Relaxed structures from a DFT study of a regular O atom (as a self-trapping site) near the interface of amorphous Al2O3 on amorphous InGaZn4O7

They can include metastable forms and reference structures, such as a clean host or a free molecule. Learned potentials proposed many of the starting structures, and made any amorphous part.

A periodic cell (Al52Ga11In11O155Zn44, charge +3, net moment 1 μB), relaxed in r2SCAN:
273
Lattice="11 0 0 0 11 0 0 0 25.5228" pbc="T T T"
O 2.184 0.307 0.059
Al 3.622 1.345 0.067
Zn 3.58 4.369 0.064
Zn 0.557 1.332 0.172
O 5.526 3.894 0.174
Zn 2.348 6.884 0.241
O 8.568 7.765 0.204
Al 10.683 4.597 0.359
Zn 10.545 7.911 0.437
Zn 5.098 8.655 0.386
Ga 6.657 0.514 0.497
In 7.556 5.842 0.646
O 6.999 9.738 0.604
O 3.208 8.801 0.774
Zn 8.629 2.333 1.394
O 3.003 5.602 1.453
O 6.029 7.224 1.477
O 3.972 1.872 1.728
O 10.433 1.575 1.834
O 6.897 1.377 2.109
O 7.771 4.025 2.054
O 0.836 7.63 2.123
In 7.758 8.489 2.139
O 10.84 4.499 2.163
In 5.727 3.206 2.257
Zn 4.47 6.517 2.387
Zn 1.347 5.751 2.555
Zn 2.358 8.868 2.579
O 8.716 6.67 2.662
Zn 10.72 10.911 2.755
O 9.546 9.401 3.005
Ga 3.055 0.957 3.051
O 1.682 10.666 3.063
Zn 0.329 2.796 3.163
O 4.866 4.864 3.345
Zn 10.457 7.666 3.53
In 8.947 4.832 3.638
O 3.806 7.916 3.635
O 6.977 9.666 3.713
Zn 6.332 0.634 3.829
O 2.155 2.42 3.833
O 4.406 10.993 3.862
O 5.591 2.473 4.36
Zn 5.277 8.951 4.421
O 1.934 5.497 4.455
In 3.383 3.886 4.643
Ga 8.703 10.026 4.642
O 10.191 3.36 4.734
O 10.32 0.192 4.816
Zn 5.741 5.758 4.837
O 0.938 8.391 4.885
O 9.946 6.327 5.103
Zn 2.62 7.328 5.088
Zn 1.107 10.34 5.083
O 7.561 5.017 5.282
O 7.743 0.49 5.42
O 6.35 7.39 5.594
Zn 4.301 0.525 5.721
In 0.371 4.836 5.759
Zn 9.466 1.576 5.921
Ga 8.137 6.862 5.929
O 8.909 8.675 5.879
In 6.464 3.241 6.132
O 4.654 4.615 6.088
O 2.447 0.208 6.207
O 5.122 9.765 6.194
In 10.767 7.964 6.609
O 1.824 3.576 6.659
O 3.326 7.751 6.864
Zn 6.671 10.796 6.924
O 5.429 1.451 7.046
Zn 1.529 1.65 6.989
O 8.231 2.477 7.145
Zn 5.369 8.181 7.267
O 0.605 6.171 7.449
Zn 2.772 9.597 7.457
O 10.702 1.486 7.577
O 0.8 9.417 7.607
O 8.718 6.859 7.761
Zn 4.69 5.096 7.952
O 6.298 4.045 8.174
Zn 2.36 6.799 8.233
O 6.701 9.532 8.408
Ga 1.987 3.825 8.515
O 5.61 6.735 8.514
Zn 4.24 1.186 8.571
Zn 9.781 2.876 8.598
Zn 0.05 10.84 8.634
Zn 7.008 2.352 8.78
O 2.563 2.101 8.883
Zn 7.324 5.618 8.855
Zn 10.258 5.735 8.928
O 3.864 10.292 8.932
O 3.141 5.107 9.112
In 8.361 8.485 9.163
O 8.812 4.459 9.337
O 0.405 3.99 9.42
O 9.499 10.146 9.659
O 5.71 1.389 9.911
O 2.405 7.687 9.889
O 8.569 2.04 10.049
Zn 5.677 10.214 10.07
O 10.417 7.145 10.248
O 1.147 10.969 10.265
O 7.516 7.04 10.412
Zn 5.503 7.251 10.385
In 2.826 9.597 10.697
Ga 8.553 0.369 10.794
In 2.144 1.698 10.978
Ga 1.067 7.25 11.042
Ga 8.42 3.669 11.12
Zn 3.46 5.113 11.194
O 4.77 8.831 11.221
O 6.594 3.907 11.304
O 7.19 10.299 11.287
Ga 5.411 2.468 11.367
Zn 0.393 4.393 11.397
Zn 10.771 9.977 11.412
O 3.711 3.191 11.518
Zn 8.963 6.931 11.739
O 3.485 0.304 11.791
O 9.589 4.944 11.85
O 4.929 6.139 11.936
O 1.695 5.762 12.045
O 1.171 8.801 12.029
O 9.742 0.399 12.183
O 0.711 2.648 12.159
O 9.39 8.628 12.653
O 8.44 2.621 12.848
Zn 6.456 5.279 12.756
Zn 4.73 7.856 12.97
Zn 7.741 9.599 13.017
O 5.635 1.595 13.081
Ga 10.165 1.968 13.126
Al 4.111 0.532 13.397
O 7.962 6.22 13.622
Zn 0.013 8.56 13.696
Zn 9.648 5.296 13.82
O 3.011 7.548 13.857
Zn 4.297 3.276 13.97
Al 2.028 6.077 13.982
Ga 7.104 2.359 14.086
Zn 1.553 2.659 14.136
O 6.316 8.371 14.065
O 2.742 4.441 14.24
O 3.195 1.687 14.255
O 6.173 4.021 14.303
O 0.248 6.654 14.272
O 4.207 10.002 14.331
O 0.165 1.235 14.428
O 10.511 3.725 14.374
O 7.192 10.681 14.573
O 1.228 9.62 14.814
Al 7.476 7.327 14.936
Al 2.85 8.93 14.939
Al 5.767 9.811 15.251
Al 0.325 10.961 15.552
O 7.816 1.901 15.744
O 8.873 7.753 15.917
O 9.676 10.343 15.909
Al 8.126 0.182 15.965
Al 5.908 4.671 16.035
O 4.441 5.784 15.958
O 1.938 6.015 15.994
O 4.562 3.289 16.144
Al 10.746 3.731 16.093
Al 2.919 4.377 16.142
O 6.532 6.412 16.149
Al 0.299 6.671 16.095
O 1.478 3.221 16.238
O 5.326 0.203 16.533
O 10.205 5.399 16.615
O 3.151 8.417 16.591
O 6.33 8.93 16.689
O 7.472 4.223 16.907
O 0.297 8.18 17.041
Al 9.662 8.908 16.97
O 0.843 0.515 17.061
Al 4.817 1.808 17.102
O 9.83 2.882 17.258
Al 3.475 6.533 17.387
Al 1.584 1.964 17.534
Al 7.961 2.544 17.509
Al 8.681 5.329 17.595
O 7.728 0.054 17.709
Al 6.381 7.507 17.82
Al 1.883 8.672 17.845
O 3.263 1.535 17.915
O 3.096 4.741 17.889
Al 6.074 10.284 17.977
O 6.159 2.418 18.155
O 4.984 6.595 18.435
O 7.78 6.589 18.446
O 2.365 7.19 18.609
O 9.452 9.443 18.652
O 2.212 10.057 18.837
O 1.089 2.949 18.902
O 8.761 1.925 19.102
Al 10.199 3.063 19.136
O 9.192 4.587 19.148
O 5.98 8.851 19.08
Al 8.931 0.159 19.242
O 5.094 0.182 19.311
Al 3.326 0.365 19.258
Al 2.511 4.197 19.459
Al 5.737 3.118 19.711
O 6.445 4.724 20.031
O 3.934 3.117 20.079
O 1.129 5.282 20.064
Al 5.165 5.952 20.077
O 0.701 8.418 20.125
Al 9.97 8.535 20.062
Al 8.145 5.63 20.165
O 10.662 0.261 20.254
Al 2.001 6.961 20.331
O 9.223 7.052 20.435
Al 1.17 10.153 20.423
O 3.55 5.585 20.626
Al 5.029 8.659 20.573
O 7.746 10.813 20.555
O 2.433 0.445 20.789
Al 6.103 0.369 20.878
O 10.553 3.016 20.956
O 3.29 8.348 20.961
O 5.9 2.097 21.138
O 5.846 7.17 21.184
Al 0.586 4.353 21.434
Al 10.747 1.417 21.689
O 9.517 9.203 21.657
O 5.277 10.005 21.657
Al 4.237 2.654 21.841
O 8.385 5.552 22.026
O 2.202 3.759 22.07
O 1.817 6.639 22.137
Al 9.005 7.311 22.186
Al 8.393 10.495 22.233
O 0.944 10.078 22.351
O 9.229 1.132 22.526
Al 3.284 5.35 22.516
Al 2.351 0.33 22.582
Al 2.952 8.094 22.736
O 3.959 1.165 22.77
O 4.714 4.104 22.811
O 6.824 0.344 22.986
O 1.063 1.613 22.971
O 10.8 4.809 22.975
O 7.62 7.94 23.022
Al 5.958 7.239 23.09
O 4.194 6.858 23.158
Al 8.967 4.585 23.344
O 10.415 7.497 23.275
O 7.554 3.398 23.402
Al 10.604 9.32 23.374
Al 5.061 10.586 23.389
Al 7.895 1.677 23.543
O 3.245 9.866 23.498
Al 0.793 6.365 23.65
Al 1.645 3.269 23.795
O 8.95 9.957 23.906
Al 6.039 4.229 23.996
O 2.296 5.112 24.114
O 5.753 8.888 24.105
O 6.508 5.899 24.226
O 1.913 7.886 24.209
Al 7.699 8.893 24.567
O 3.016 2.73 24.783
Al 2.115 9.572 25.023
O 5.05 0.421 25.096
O 0.397 3.174 25.131
O 9.077 4.757 25.131
O 0.29 9.56 25.091
O 8.028 1.488 25.27
O 0.361 6.157 25.441

A periodic cell (Al52Ga11In11O155Zn44, charge +4), relaxed in r2SCAN:
273
Lattice="11 0 0 0 11 0 0 0 25.5228" pbc="T T T"
O 2.186 0.297 0.079
Al 3.626 1.333 0.072
Zn 3.591 4.326 0.095
Zn 0.574 1.345 0.2
O 5.531 3.882 0.179
Zn 2.422 6.815 0.15
O 8.583 7.767 0.206
Al 10.689 4.595 0.358
Zn 5.11 8.65 0.389
Ga 6.662 0.51 0.495
Zn 10.562 7.898 0.456
O 7.007 9.734 0.598
In 7.568 5.845 0.658
O 3.214 8.769 0.765
Zn 8.631 2.327 1.397
O 3.013 5.601 1.455
O 6.029 7.22 1.483
O 3.97 1.877 1.73
O 10.438 1.576 1.842
O 6.9 1.367 2.109
O 7.774 4.018 2.056
O 0.812 7.641 2.141
In 7.761 8.49 2.138
O 10.848 4.5 2.161
In 5.736 3.2 2.263
Zn 4.474 6.515 2.4
Zn 1.343 5.772 2.539
Zn 2.353 8.858 2.563
O 8.702 6.66 2.651
Zn 10.719 10.912 2.767
O 9.54 9.402 3.015
Ga 3.053 0.964 3.057
O 1.689 10.662 3.065
Zn 0.324 2.805 3.172
O 4.851 4.851 3.356
In 8.941 4.833 3.64
Zn 10.45 7.672 3.551
O 3.8 7.919 3.638
O 6.965 9.663 3.701
Zn 6.349 0.632 3.841
O 2.151 2.422 3.841
O 4.414 0.018 3.878
O 5.647 2.471 4.351
Zn 5.28 8.945 4.422
O 1.92 5.52 4.455
Ga 8.696 10.032 4.645
O 10.183 3.375 4.739
In 3.345 3.906 4.665
O 10.317 0.199 4.816
Zn 5.731 5.752 4.845
O 0.93 8.403 4.904
O 9.931 6.344 5.101
Zn 2.612 7.348 5.097
Zn 1.104 10.352 5.078
O 7.551 5.031 5.285
O 7.733 0.486 5.408
O 6.332 7.391 5.599
Zn 4.291 0.517 5.74
In 0.357 4.856 5.762
Zn 9.452 1.583 5.928
Ga 8.127 6.871 5.932
O 8.892 8.686 5.89
In 6.477 3.243 6.14
O 4.657 4.596 6.092
O 2.438 0.205 6.216
O 5.127 9.767 6.192
O 1.821 3.586 6.646
In 10.751 7.983 6.622
O 3.323 7.772 6.878
Zn 6.677 10.803 6.922
Zn 1.514 1.657 6.979
O 5.418 1.453 7.052
O 8.218 2.478 7.163
Zn 5.359 8.192 7.275
O 0.594 6.191 7.447
Zn 2.744 9.605 7.482
O 10.697 1.488 7.579
O 0.784 9.426 7.637
O 8.703 6.866 7.764
Zn 4.676 5.081 7.962
O 6.292 4.05 8.194
Zn 2.351 6.801 8.237
O 6.678 9.533 8.411
Ga 1.975 3.825 8.509
O 5.604 6.73 8.508
Zn 4.228 1.202 8.581
Zn 9.754 2.888 8.579
Zn 0.029 10.858 8.646
Zn 7 2.345 8.78
O 2.536 2.093 8.875
Zn 7.307 5.624 8.859
Zn 10.247 5.746 8.925
O 3.849 10.304 8.95
O 3.125 5.111 9.106
In 8.35 8.493 9.164
O 8.793 4.486 9.345
O 0.382 4.006 9.39
O 9.477 10.158 9.662
O 5.701 1.396 9.92
O 2.397 7.698 9.891
O 8.558 2.052 10.051
Zn 5.661 10.224 10.073
O 10.403 7.157 10.252
O 1.122 10.963 10.289
O 7.502 7.052 10.413
Zn 5.488 7.251 10.381
In 2.818 9.594 10.718
Ga 8.534 0.384 10.793
In 2.139 1.698 10.982
Ga 1.057 7.253 11.042
Ga 8.403 3.671 11.12
Zn 3.446 5.109 11.216
O 4.772 8.832 11.229
O 6.582 3.916 11.318
O 7.17 10.313 11.288
Ga 5.394 2.482 11.378
Zn 0.395 4.391 11.364
Zn 10.748 9.979 11.428
O 3.689 3.186 11.472
Zn 8.957 6.931 11.736
O 3.483 0.301 11.802
O 9.592 4.93 11.831
O 4.927 6.147 11.928
O 1.681 5.761 12.027
O 1.162 8.809 12.031
O 0.698 2.655 12.139
O 9.726 0.414 12.18
O 9.402 8.675 12.604
Zn 6.458 5.3 12.762
O 8.431 2.627 12.852
Zn 4.746 7.847 12.989
Zn 7.726 9.599 13.01
O 5.614 1.629 13.108
Ga 10.166 1.985 13.125
Al 4.111 0.521 13.41
O 8.003 6.247 13.574
Zn -0.001 8.574 13.702
Zn 9.658 5.265 13.791
O 3.005 7.523 13.848
Al 1.985 6.064 13.988
Ga 7.1 2.404 14.102
Zn 1.556 2.684 14.13
Zn 4.31 3.255 14.061
O 6.355 8.351 14.07
O 2.715 4.418 14.195
O 0.193 6.661 14.193
O 3.179 1.666 14.27
O 6.177 4.07 14.318
O 4.224 9.974 14.327
O 0.218 1.209 14.371
O 10.506 3.691 14.374
O 7.202 10.677 14.569
O 1.241 9.604 14.832
Al 7.561 7.323 14.949
Al 2.862 8.898 14.94
Al 5.793 9.788 15.25
Al 0.358 10.974 15.536
O 7.811 1.907 15.742
O 9.048 7.791 15.816
O 1.795 5.993 15.936
O 9.703 10.394 15.921
Al 8.131 0.193 15.957
Al 5.892 4.764 16.05
O 4.327 5.685 16.002
Al 0.163 6.711 16.03
O 4.569 3.252 16.138
Al 10.748 3.753 16.101
Al 2.914 4.445 16.111
O 1.481 3.239 16.235
O 6.71 6.407 16.166
O 5.326 0.166 16.539
O 10.114 5.396 16.567
O 3.178 8.376 16.586
O 6.423 8.926 16.678
O 7.409 4.182 16.966
Al 9.707 8.948 16.964
O 0.862 0.551 17.052
Al 4.827 1.784 17.097
O 0.316 8.183 17.051
O 9.839 2.867 17.253
Al 3.514 6.527 17.397
Al 1.614 2.005 17.534
Al 7.949 2.521 17.52
Al 8.613 5.325 17.577
O 7.739 0.07 17.707
Al 6.415 7.47 17.773
Al 1.897 8.639 17.832
O 3.276 1.532 17.924
O 3.035 4.744 17.901
Al 6.095 10.266 17.974
O 6.154 2.367 18.178
O 5.027 6.539 18.417
O 7.798 6.6 18.497
O 2.413 7.188 18.624
O 9.457 9.444 18.651
O 2.196 10.057 18.794
O 1.097 2.955 18.917
O 5.952 8.819 19.049
O 8.77 1.924 19.109
Al 10.199 3.072 19.129
O 9.192 4.584 19.126
Al 8.938 0.158 19.244
Al 3.334 0.343 19.244
O 5.1 0.152 19.316
Al 2.51 4.194 19.494
Al 5.748 3.111 19.714
O 6.461 4.71 20.044
O 3.944 3.122 20.094
O 1.131 5.294 20.072
Al 5.188 5.942 20.082
O 0.712 8.414 20.113
Al 9.98 8.521 20.052
Al 8.167 5.62 20.165
O 10.669 0.263 20.253
Al 2.005 6.964 20.333
O 9.271 7.024 20.445
Al 1.168 10.149 20.413
O 7.748 10.804 20.55
O 3.564 5.586 20.633
Al 5.032 8.656 20.564
O 2.448 0.415 20.776
Al 6.107 0.357 20.877
O 10.547 3.029 20.954
O 3.29 8.354 20.955
O 5.913 2.087 21.14
O 5.846 7.171 21.19
Al 0.57 4.37 21.438
O 9.52 9.196 21.646
Al 10.746 1.427 21.68
O 5.285 9.992 21.659
Al 4.274 2.645 21.848
O 8.378 5.554 22.031
O 2.186 3.786 22.079
O 1.82 6.642 22.141
Al 9.009 7.311 22.185
Al 8.4 10.493 22.227
O 0.958 10.058 22.344
O 9.232 1.132 22.519
Al 3.288 5.351 22.517
Al 2.359 0.32 22.569
Al 2.948 8.108 22.726
O 3.967 1.157 22.762
O 4.716 4.102 22.818
O 6.831 0.337 22.986
O 1.075 1.607 22.95
O 10.792 4.822 22.98
O 7.628 7.943 23.023
Al 5.963 7.246 23.094
O 4.19 6.871 23.159
O 10.415 7.498 23.275
O 7.555 3.397 23.408
Al 8.96 4.59 23.352
Al 10.613 9.315 23.366
Al 5.071 10.577 23.392
Al 7.9 1.675 23.542
O 3.249 9.866 23.503
Al 0.778 6.364 23.643
Al 1.649 3.254 23.788
O 8.966 9.955 23.9
Al 6.042 4.23 24.005
O 2.318 5.124 24.13
O 5.758 8.886 24.106
O 6.507 5.903 24.233
O 1.909 7.889 24.204
Al 7.714 8.893 24.569
O 3.018 2.713 24.777
Al 2.127 9.568 25.032
O 5.053 0.414 25.097
O 0.404 3.173 25.123
O 9.082 4.76 25.136
O 0.302 9.539 25.083
O 8.036 1.481 25.269
O 0.38 6.154 25.442

A periodic cell (Al52Ga11In11O155Zn44, charge +1, net moment 1 μB), relaxed in HSE06:
273
Lattice="11 0 0 0 11 0 0 0 25.5228" pbc="T T T"
O 2.186 0.302 0.019
Zn 3.585 4.377 0.035
Al 3.627 1.331 0.052
Zn 0.567 1.336 0.169
O 5.527 3.873 0.172
O 8.576 7.764 0.17
Al 10.703 4.589 0.333
Zn 2.287 6.933 0.311
Zn 10.54 7.905 0.404
Zn 5.106 8.636 0.36
Ga 6.659 0.503 0.489
O 7.016 9.734 0.568
In 7.589 5.836 0.651
O 3.215 8.817 0.767
Zn 8.637 2.305 1.407
O 3.016 5.603 1.429
O 6.034 7.208 1.428
O 3.985 1.832 1.717
O 10.453 1.559 1.829
O 6.883 1.365 2.102
O 7.788 3.989 2.068
O 10.885 4.486 2.122
O 0.873 7.604 2.104
In 7.775 8.465 2.095
In 5.741 3.2 2.262
Zn 4.484 6.515 2.363
Zn 1.379 5.717 2.563
O 8.687 6.608 2.566
Zn 2.373 8.879 2.588
Zn 10.737 10.903 2.786
O 9.557 9.368 2.957
Ga 3.069 0.952 3.062
O 1.706 10.667 3.071
Zn 0.344 2.801 3.154
O 4.897 4.878 3.321
Zn 10.498 7.686 3.531
In 8.952 4.841 3.636
O 3.818 7.907 3.624
O 6.978 9.582 3.636
Zn 6.339 0.641 3.842
O 2.191 2.44 3.81
O 4.42 0.001 3.895
O 5.55 2.527 4.376
Zn 5.313 8.925 4.394
O 1.98 5.486 4.452
In 3.443 3.875 4.619
Ga 8.673 10.012 4.59
O 10.215 3.406 4.697
O 10.298 0.166 4.786
Zn 5.745 5.751 4.856
O 0.953 8.379 4.887
O 9.972 6.316 5.04
Zn 2.639 7.339 5.094
Zn 1.054 10.334 5.159
O 7.699 0.429 5.348
O 7.575 5.059 5.278
O 6.321 7.398 5.632
Zn 4.263 0.528 5.738
In 0.403 4.849 5.736
O 8.92 8.634 5.789
Zn 9.442 1.575 5.916
Ga 8.12 6.874 5.924
O 4.643 4.639 6.084
O 2.425 0.229 6.225
In 6.454 3.239 6.173
O 5.131 9.761 6.168
In 10.742 7.95 6.591
O 1.81 3.596 6.676
O 3.329 7.8 6.877
Zn 6.689 10.863 6.912
O 5.379 1.44 7.04
Zn 1.513 1.677 7.026
O 8.166 2.445 7.141
Zn 5.356 8.221 7.296
O 0.592 6.191 7.416
O 0.723 9.476 7.512
Zn 2.698 9.62 7.513
O 10.696 1.493 7.59
O 8.723 6.908 7.742
Zn 4.679 5.125 7.963
O 6.258 4.071 8.183
Zn 2.351 6.803 8.23
O 6.671 9.527 8.358
Ga 1.974 3.844 8.532
O 5.58 6.782 8.523
Zn 4.228 1.197 8.605
Zn 9.704 2.87 8.553
Zn 0.018 10.856 8.648
Zn 6.995 2.406 8.82
Zn 7.317 5.635 8.849
O 2.547 2.121 8.894
O 3.845 10.3 8.939
Zn 10.256 5.73 8.954
O 3.121 5.136 9.105
In 8.329 8.501 9.165
O 8.792 4.469 9.345
O 0.397 4.033 9.415
O 9.455 10.155 9.641
O 2.325 7.762 9.841
O 5.694 1.404 9.935
O 8.551 2.052 10.077
Zn 5.644 10.238 10.112
O 10.417 7.151 10.258
O 1.15 10.967 10.259
O 7.513 7.074 10.408
Zn 5.508 7.263 10.414
In 2.82 9.608 10.719
Ga 8.543 0.38 10.811
In 2.132 1.69 10.987
Ga 8.418 3.682 11.123
Ga 1.063 7.268 11.053
O 4.738 8.83 11.246
O 6.596 3.898 11.346
Zn 3.453 5.098 11.26
O 7.186 10.309 11.29
Ga 5.395 2.476 11.4
Zn 0.397 4.401 11.39
Zn 10.759 9.977 11.411
O 3.691 3.175 11.463
Zn 8.963 6.948 11.746
O 3.484 0.313 11.809
O 9.592 4.94 11.848
O 1.692 5.778 12.033
O 4.937 6.137 11.95
O 1.179 8.814 12.038
O 0.708 2.654 12.144
O 9.755 0.429 12.164
O 9.4 8.664 12.626
Zn 6.461 5.291 12.791
O 8.448 2.639 12.886
Zn 4.726 7.843 13
Zn 7.732 9.583 13.018
O 5.63 1.621 13.121
Ga 10.176 1.976 13.127
Al 4.112 0.532 13.416
O 7.994 6.243 13.609
Zn 0.006 8.579 13.699
Zn 9.659 5.278 13.809
O 2.996 7.537 13.881
Al 1.995 6.076 14.043
Ga 7.108 2.414 14.121
Zn 4.304 3.254 14.114
O 6.342 8.334 14.098
Zn 1.553 2.693 14.156
O 2.72 4.435 14.22
O 0.209 6.671 14.223
O 3.179 1.669 14.264
O 6.177 4.06 14.341
O 4.221 9.987 14.339
O 0.196 1.228 14.398
O 10.529 3.721 14.396
O 7.208 10.646 14.598
O 1.231 9.623 14.84
Al 7.563 7.318 14.979
Al 2.848 8.919 14.954
Al 5.788 9.769 15.256
Al 0.362 0 15.558
O 7.797 1.886 15.767
O 9.046 7.825 15.835
Al 8.12 0.178 15.982
O 4.333 5.688 16.01
O 1.8 6.002 15.975
O 9.708 10.419 15.957
Al 10.758 3.777 16.115
Al 2.945 4.448 16.148
Al 5.888 4.776 16.067
Al 0.17 6.715 16.052
O 4.587 3.242 16.169
O 6.795 6.378 16.223
O 1.491 3.256 16.256
O 5.333 0.163 16.555
O 10.094 5.418 16.581
O 3.176 8.406 16.594
O 6.374 8.901 16.694
O 7.393 4.157 16.979
Al 9.726 8.963 16.971
O 0.905 0.546 17.053
Al 4.842 1.78 17.122
O 0.325 8.186 17.07
O 9.844 2.88 17.249
Al 3.517 6.491 17.417
Al 1.618 2.001 17.531
Al 7.961 2.534 17.528
Al 8.554 5.352 17.552
O 7.736 0.013 17.727
Al 6.423 7.453 17.792
Al 1.915 8.643 17.837
O 3.284 1.53 17.942
O 3.058 4.732 17.929
Al 6.084 10.242 17.975
O 6.169 2.338 18.211
O 5.028 6.551 18.437
O 7.785 6.593 18.559
O 2.421 7.191 18.631
O 9.481 9.431 18.669
O 2.21 10.033 18.835
O 1.093 2.943 18.922
O 8.791 1.898 19.09
Al 10.199 3.071 19.107
O 9.172 4.574 19.104
O 5.982 8.816 19.072
Al 8.942 0.139 19.239
Al 3.326 0.332 19.245
O 5.087 0.127 19.316
Al 2.509 4.181 19.481
Al 5.742 3.102 19.723
O 3.945 3.114 20.104
O 6.456 4.694 20.06
O 1.147 5.285 20.081
Al 5.196 5.934 20.083
O 0.732 8.406 20.147
Al 10.005 8.506 20.063
Al 8.183 5.626 20.153
O 10.675 0.248 20.263
Al 2.035 6.952 20.338
Al 1.181 10.141 20.419
O 9.325 7.003 20.464
O 3.579 5.58 20.643
Al 5.051 8.644 20.569
O 7.757 10.808 20.557
Al 6.105 0.346 20.846
O 2.449 0.418 20.784
O 10.543 3.021 20.946
O 3.322 8.333 20.977
O 5.902 2.066 21.144
O 5.862 7.16 21.192
Al 0.582 4.349 21.429
O 9.524 9.187 21.647
Al 10.754 1.419 21.669
O 5.305 9.991 21.657
Al 4.257 2.633 21.845
O 8.383 5.546 22.026
O 2.2 3.754 22.057
O 1.845 6.634 22.141
Al 9.032 7.295 22.188
Al 8.411 10.491 22.224
O 0.955 10.073 22.354
O 9.243 1.127 22.524
Al 3.294 5.333 22.509
Al 2.357 0.316 22.572
Al 2.987 8.067 22.742
O 3.961 1.15 22.772
O 4.72 4.075 22.828
O 1.075 1.609 22.942
O 6.847 0.324 23.002
O 10.798 4.813 22.965
O 7.641 7.924 23.015
Al 5.983 7.214 23.082
O 4.22 6.826 23.166
Al 8.967 4.585 23.341
O 10.442 7.492 23.271
O 7.569 3.381 23.407
Al 10.622 9.309 23.358
Al 5.077 10.573 23.378
Al 7.911 1.66 23.546
O 3.263 9.85 23.486
Al 0.822 6.354 23.642
Al 1.656 3.259 23.776
O 8.972 9.947 23.889
Al 6.053 4.212 24.004
O 2.296 5.09 24.096
O 5.766 8.87 24.084
O 6.538 5.876 24.224
O 1.943 7.87 24.208
Al 7.709 8.892 24.544
O 3.008 2.72 24.789
Al 2.129 9.565 24.998
O 5.057 0.41 25.084
O 0.396 3.164 25.095
O 9.089 4.749 25.125
O 0.308 9.541 25.072
O 8.032 1.478 25.271
O 0.365 6.153 25.42
